First-principles data

Crystal & Case & Functional & Remark & E_ad (negative values indicate attraction to the surface) [eV] \\
\hline
H2Se adsorbed on fluorinated α-Al2O3(0001), with 15.3 bridging F per nm² & coverage 0.73 per nm², intact & r2SCAN+rVV10 & not checked against measurements & -0.15 \\